GGA-PBE gives hafnium(IV) oxide (HfO2) (No. 136) (fixed TiO2 cell) an electron band mass of 0.61 m_0.
GGA-PBE gives ZnMgO2 (No. 156) (-2% isotropic strain within the (10-10) plane) an electron band mass of 0.25 m_0.
PBEsol+D3 predicts that In4P3As (Cm) (+0.5% biaxial strain in the (001) plane) (remark: doubtful: the gap is so narrow that the bands may be inverted) has an electron band mass of 0.03 m_0.
r²SCAN predicts that anatase (titanium(IV) oxide) (+0.8% isotropic strain within the (100) plane) has an electron band mass of 0.64 m_0. In the lab, unstrained TiO2 (anatase, I41/amd) shows an electron mass of 1 m_e (single crystal).
rev-vdW-DF2 gives AlB3N4 (No. 44) (under 6 GPa) an electron band mass of 1.56 m_0.
GGA-PBE predicts that Zr2BiKO6 (No. 25) (uniaxial [010] strain of +3.6%, laterally clamped) (remark: doubtful) has an electron band mass of 1.37 m_0.
RPBE gives orthorhombic silicon(IV) sulfide (No. 72) an electron band mass of 0.95 m_0.
LDA predicts that Pb2LiCsCl6 (No. 123) (under 4.5 GPa) has an electron band mass of 0.31 m_0.
GGA-PBEsol predicts that a two-dimensional crystal of Sn3TiS8 (fixed ZrSn3S8 cell) has an electron band mass of 0.45 m_0.
rev-vdW-DF2 predicts that Hf5S6Se4 (No. 8) (remark: doubtful) has an electron band mass of 0.53 m_0.
GGA-PBEsol gives Sn2CdZn3O8 (No. 6) ([001] axis strained uniaxially by -3.6%) an electron band mass of 0.16 m_0.
GGA-PBEsol predicts that Ge4SnSiN8 (No. 160) has an electron band mass of 0.41 m_0.
LDA gives Cu3NbSe2S2 (Cmm2) (remark: doubtful) an electron band mass of 1.09 m_0.
GGA-PBE predicts that Li6NCl3 (No. 87) (fixed Li6NBr3 cell) has an electron band mass of 0.43 m_0.
LDA gives AlInSb2 (No. 156) an electron band mass of 0.05 m_0.
GGA-PBEsol predicts that InYN2 (No. 11) has an electron band mass of 0.13 m_0.
rev-vdW-DF2 predicts that PtSn3Se8 (No. 12) (-1% isotropic strain within the (001) plane) has an electron band mass of 0.31 m_0.
GGA-PBE predicts that RbCs2I3 (No. 139) has an electron band mass of 0.36 m_0.
r²SCAN gives Sr3Zr2SnO9 (P4/mmm) an electron band mass of 0.44 m_0.
GGA-PBEsol predicts that Pb2HfSr3O9 (No. 65) has an electron band mass of 0.21 m_0.
LDA predicts that ZrZnLa2O6 (No. 225) has an electron band mass of 0.67 m_0.
GGA-PBE predicts that LaB3O6 (C2) (remark: doubtful) has an electron band mass of 3.42 m_0.
LDA gives SnHfSrBaO6 (No. 47) ([010] axis strained uniaxially by -0.8%) an electron band mass of 0.35 m_0.
GGA-PBEsol gives LaSb5O12 (No. 166) (+1% isotropic strain within the (0001) plane) (remark: doubtful) an electron band mass of 1.37 m_0.
GGA-PBEsol gives tetragonal TlInTe2 (I4/mcm) (+1.5% shear strain between [100] and [001]) an electron band mass of 0.17 m_0.
r²SCAN predicts that Ba3HfTiO7 (I4mm) has an electron band mass of 0.75 m_0.
SCAN gives PbSnBr4 (No. 10) an electron band mass of 0.41 m_0.
GGA-PBE gives spinel magnesium thioindate an electron band mass of 0.37 m_0.
GGA-PBE gives alpha-tungstia (No. 129) (+4.5% shear, axes [001] and [110]) (remark: doubtful) an electron band mass of 0.25 m_0. Measurements on unstrained WO3 (P21/c) find an electron mass of 0.9 m_e (298 K, approximate value).
AM05 gives AlGa2In2N5 (No. 20) ([010] axis strained uniaxially by -1%) an electron band mass of 0.11 m_0.
GGA-PBEsol gives Nb2BiTaLi4O12 (No. 146) (uniaxial [0001] strain of +3%, laterally clamped) an electron band mass of 2.33 m_0.
GGA-PBEsol gives K2NiF4-type calcium orthosilicate an electron band mass of 0.61 m_0.